DFT results

Crystal  Space group  Method  Remark  ΔHf [eV per atom]
Mg₂Sc₂Nb  I4/mmm  r2SCAN  -  0.02
Co₂AgAl  P4/mmm  RPA@PBEsol  doubtful: it includes the strain energy of another functional's geometry  0.07
V₂GaB  P6₃/mmc  RPA@r²SCAN  -  -0.37
Cd₃SbBr₃  Pm  MACE-MPA-0 (machine-learned potential)  -  -0.66
Ti₂IrPtNi₂Ga₂  P4̄m2  r2SCAN  -  -0.69
Co₂Cu₇Sn₃  Imm2  MACE-MPA-0 (machine-learned potential)  -  0.05
CePd₂Zn₃  P6/mmm  PBEsol  -  -0.53
Ti₃TaNb₂GeSi₂  Amm2  HSE06  doubtful: it includes the strain energy of another functional's geometry  -0.71
TiMo2S2Se4  P3m1  MS-B86bl  doubtful: it includes the strain energy of another functional's geometry  -0.77
Ba₂CuO₂F₂  I4/mmm  MS2  doubtful: it includes the strain energy of another functional's geometry  -2.71
Ti3Nb3Ir2  Pmm2  PET-OMat-S (machine-learned potential)  -  -0.52
nickel(II) metavanadate  Cmmm  PBEsol  doubtful  -1.98
PbSnZnSe₃  P3m1  PBEsol  -  -0.36
Pd₅CuIn₄  P4/mmm  r2SCAN  -  -0.48
In₄GaSb₂As₃  Cm  LDA  doubtful: it includes the strain energy of another functional's geometry  -0.18
CrHg₃  I4/mmm  PET-OMat-S (machine-learned potential)  not the ground state  0.34